Compound, Space group, Functional, Remark, Result
Sr2WO5, Cmcm, r2SCAN meta-GGA, has imaginary modes; without LO-TO splitting, top zone-centre optical mode 821 cm-1
Ca2MgS3, P-3m1, r2SCAN meta-GGA, -, highest polar longitudinal optical phonon frequency 368 cm-1